Simulation summary

crystal  space group  case  functional  cleavage energy [J/m²]
ScGe2SbS5  P3m1  sheet, 1 layer  rVV10  0.43
BiSbTe₃  R3m, #160  nanosheet, 3-layer  PET-OMAD-S+D3(BJ) (machine-learned potential)  0.76